Computed values

Compound; Case; Functional; Remark; Defect charge stable across the Si bandgap [e]
B on Si's site near the interface of SiO2 on Si(001) (model 2); 2.8 Å from interface 1 on the Si side; HSE; "one site in one model; shallow levels aren't counted; includes a wider rearrangement of the stack"; -1